{"formula": "orthorhombic ordered Mg1.5Zn4.5Pd", "sg": "Immm, orthorhombic", "xc": "DFT (r2SCAN)", "interband ε2 (3 eV)": 10, "interband ε2 (5 eV)": 3.6}
{"formula": "orthorhombic Ba2Ag5Zn5", "sg": "Amm2, orthorhombic", "xc": "DFT (r2SCAN)", "interband ε2 (0.5 eV)": 108, "interband ε2 (0.75 eV)": 64, "interband ε2 (1 eV)": 47, "interband ε2 (1.25 eV)": 30, "interband ε2 (1.5 eV)": 24, "interband ε2 (2 eV)": 14}
{"formula": "tetragonal Sc3NiIr2", "sg": "P4/mmm, tetragonal", "xc": "DFT (r2SCAN)", "interband ε2 (0.5 eV)": 63, "interband ε2 (0.75 eV)": 51, "interband ε2 (1 eV)": 50, "interband ε2 (1.25 eV)": 28, "interband ε2 (1.5 eV)": 19, "interband ε2 (2 eV)": 10}
{"formula": "monoclinic AgAu2Sn6", "sg": "C2/m, monoclinic", "xc": "DFT (r2SCAN)", "interband ε2 (3 eV)": 12, "interband ε2 (5 eV)": 4.5}
{"formula": "tetragonal Rh2FeAl", "sg": "P4/mmm, tetragonal", "xc": "DFT (r2SCAN)", "interband ε2 (0.5 eV)": 24, "interband ε2 (0.75 eV)": 22, "interband ε2 (1 eV)": 19, "interband ε2 (1.25 eV)": 17, "interband ε2 (1.5 eV)": 24, "interband ε2 (2 eV)": 20}
{"formula": "orthorhombic Sr3Ni2In3", "sg": "Cmcm, orthorhombic", "xc": "DFT (r2SCAN)", "interband ε2 (3 eV)": 6.4, "interband ε2 (5 eV)": 3.5}
{"formula": "orthorhombic LaPt3Al2", "sg": "Cmcm, orthorhombic", "xc": "DFT (r2SCAN)", "interband ε2 (3 eV)": 14, "interband ε2 (5 eV)": 6.9}
{"formula": "rhombohedral CuAuSbTe", "sg": "R-3m, rhombohedral", "xc": "DFT (r2SCAN)", "interband ε2 (0.5 eV)": 107, "interband ε2 (0.75 eV)": 63, "interband ε2 (1 eV)": 35, "interband ε2 (1.25 eV)": 29, "interband ε2 (1.5 eV)": 20, "interband ε2 (2 eV)": 11}
{"formula": "hexagonal InHf4N3", "sg": "P63/mmc, hexagonal", "xc": "DFT (r2SCAN)", "interband ε2 (0.5 eV)": 53, "interband ε2 (0.75 eV)": 44, "interband ε2 (1 eV)": 51, "interband ε2 (1.25 eV)": 49, "interband ε2 (1.5 eV)": 37, "interband ε2 (2 eV)": 24}
{"formula": "hexagonal HfTi2", "sg": "P-62m, hexagonal", "xc": "DFT (r2SCAN)", "interband ε2 (0.5 eV)": 45, "interband ε2 (0.75 eV)": 49, "interband ε2 (1 eV)": 40, "interband ε2 (1.25 eV)": 37, "interband ε2 (1.5 eV)": 31, "interband ε2 (2 eV)": 28}
{"formula": "tetragonal YNi4P2", "sg": "P42/mnm, tetragonal", "xc": "DFT (r2SCAN)", "interband ε2 (0.5 eV)": 106, "interband ε2 (0.75 eV)": 51, "interband ε2 (1 eV)": 29, "interband ε2 (1.25 eV)": 24, "interband ε2 (1.5 eV)": 19, "interband ε2 (2 eV)": 13}
{"formula": "tetragonal ScPd12Sn3", "sg": "P4/mmm, tetragonal", "xc": "DFT (r2SCAN)", "interband ε2 (3 eV)": 13, "interband ε2 (5 eV)": 6.7}
{"formula": "tetragonal Ba2RhPt3Sb4", "sg": "P-4m2, tetragonal", "xc": "DFT (r2SCAN)", "interband ε2 (3 eV)": 8.0, "interband ε2 (5 eV)": 8.3}
{"formula": "monoclinic LaAuSi3", "sg": "P2/m, monoclinic", "xc": "DFT (r2SCAN)", "interband ε2 (3 eV)": 18, "interband ε2 (5 eV)": 9.0}
{"formula": "tetragonal Sr2Pd3PtAs4", "sg": "P-4m2, tetragonal", "xc": "DFT (r2SCAN)", "interband ε2 (0.5 eV)": 76, "interband ε2 (0.75 eV)": 43, "interband ε2 (1 eV)": 31, "interband ε2 (1.25 eV)": 29, "interband ε2 (1.5 eV)": 19, "interband ε2 (2 eV)": 8.5}
{"formula": "orthorhombic AuHfN", "sg": "Pmmn, orthorhombic", "xc": "DFT (r2SCAN)", "interband ε2 (0.5 eV)": 35, "interband ε2 (0.75 eV)": 24, "interband ε2 (1 eV)": 20, "interband ε2 (1.25 eV)": 15, "interband ε2 (1.5 eV)": 15, "interband ε2 (2 eV)": 5.1}
{"formula": "tetragonal Pd4Cu5", "sg": "I4/mmm, tetragonal", "xc": "DFT (r2SCAN)", "interband ε2 (3 eV)": 10, "interband ε2 (5 eV)": 6.1}
{"formula": "tetragonal LaMnC", "sg": "P4/nmm, tetragonal", "xc": "r2SCAN+rVV10", "interband ε2 (0.5 eV)": 38, "interband ε2 (0.75 eV)": 34, "interband ε2 (1 eV)": 30, "interband ε2 (1.25 eV)": 26, "interband ε2 (1.5 eV)": 22, "interband ε2 (2 eV)": 14}
{"formula": "trigonal V10Si6B", "sg": "P-31m, trigonal", "xc": "DFT (r2SCAN)", "interband ε2 (3 eV)": 13, "interband ε2 (5 eV)": 8.7}
{"formula": "cubic ZrCuAgIn", "sg": "F-43m, cubic", "xc": "DFT (r2SCAN)", "interband ε2 (0.5 eV)": 1.5, "interband ε2 (0.75 eV)": 6.1, "interband ε2 (1 eV)": 11, "interband ε2 (1.25 eV)": 15, "interband ε2 (1.5 eV)": 19, "interband ε2 (2 eV)": 14}
{"formula": "tetragonal Bi3Ni18AsS16", "sg": "I4/mmm, tetragonal", "xc": "DFT (r2SCAN)", "interband ε2 (3 eV)": 10, "interband ε2 (5 eV)": 7.4}
{"formula": "orthorhombic ordered In0.75Ga0.25", "sg": "Cmcm, orthorhombic", "xc": "DFT (r2SCAN)", "interband ε2 (3 eV)": 4.4, "interband ε2 (5 eV)": 1.1}
{"formula": "monoclinic Ag8AuIn2", "sg": "C2/m, monoclinic", "xc": "DFT (r2SCAN)", "interband ε2 (3 eV)": 5.0, "interband ε2 (5 eV)": 3.3}
{"formula": "Sc2HfZn8", "sg": "C2/m", "xc": "DFT (r2SCAN)", "interband ε2 (3 eV)": 12, "interband ε2 (5 eV)": 10}
{"formula": "tetragonal CaNi2Al9", "sg": "I41/amd, tetragonal", "xc": "DFT (r2SCAN)", "interband ε2 (3 eV)": 16, "interband ε2 (5 eV)": 6.5}
{"formula": "tetragonal ordered Mg2.5Zn0.5Cu2", "sg": "P4/mmm, tetragonal", "xc": "DFT (r2SCAN)", "interband ε2 (0.5 eV)": 36, "interband ε2 (0.75 eV)": 33, "interband ε2 (1 eV)": 21, "interband ε2 (1.25 eV)": 26, "interband ε2 (1.5 eV)": 38, "interband ε2 (2 eV)": 16}
{"formula": "tetragonal Sc2RuZn2", "sg": "I4/mmm, tetragonal", "xc": "DFT (r2SCAN)", "interband ε2 (3 eV)": 15, "interband ε2 (5 eV)": 9.0}
{"formula": "monoclinic Y3Ru2Zn4", "sg": "C2/m, monoclinic", "xc": "DFT (r2SCAN)", "interband ε2 (0.5 eV)": 52, "interband ε2 (0.75 eV)": 48, "interband ε2 (1 eV)": 37, "interband ε2 (1.25 eV)": 34, "interband ε2 (1.5 eV)": 27, "interband ε2 (2 eV)": 21}
{"formula": "orthorhombic ordered SrIn0.25Al0.75", "sg": "Pmm2, orthorhombic", "xc": "DFT (r2SCAN)", "interband ε2 (0.5 eV)": 24, "interband ε2 (0.75 eV)": 15, "interband ε2 (1 eV)": 20, "interband ε2 (1.25 eV)": 21, "interband ε2 (1.5 eV)": 16, "interband ε2 (2 eV)": 11}
{"formula": "Pd4SbTe", "sg": "Cmc21", "xc": "DFT (r2SCAN)", "interband ε2 (3 eV)": 8.8, "interband ε2 (5 eV)": 6.2}
{"formula": "La2NiN", "sg": "Cmcm", "xc": "DFT (r2SCAN)", "interband ε2 (0.5 eV)": 35, "interband ε2 (0.75 eV)": 25, "interband ε2 (1 eV)": 20, "interband ε2 (1.25 eV)": 16, "interband ε2 (1.5 eV)": 16, "interband ε2 (2 eV)": 15}
{"formula": "trigonal Mg3PdCu2", "sg": "P-3m1, trigonal", "xc": "DFT (r2SCAN)", "interband ε2 (0.5 eV)": 32, "interband ε2 (0.75 eV)": 32, "interband ε2 (1 eV)": 11, "interband ε2 (1.25 eV)": 6.8, "interband ε2 (1.5 eV)": 7.1, "interband ε2 (2 eV)": 11}